{"compound": "rhombohedral KO₂Y", "space_group": "R3̄m, rhombohedral", "system": "holes in the valence band", "method": "r²SCAN with spin–orbit coupling", "Seebeck coefficient S at T = 300 K and doping concentration 1e+18 cm⁻³ [μV K⁻¹]": 725, "Seebeck coefficient S at T = 300 K and doping concentration 1e+19 cm⁻³ [μV K⁻¹]": 528, "Seebeck coefficient S at T = 300 K and doping concentration 1e+20 cm⁻³ [μV K⁻¹]": 341, "Seebeck coefficient S at T = 300 K and doping concentration 1e+21 cm⁻³ [μV K⁻¹]": 185}
{"compound": "Ba3Si2P4", "space_group": "C2/c", "system": "at 300 K", "method": "r²SCAN+rVV10", "phonon frequency below which 50% of the heat is carried [1/cm]": 33, "phonon frequency below which 90% of the heat is carried [1/cm]": 107}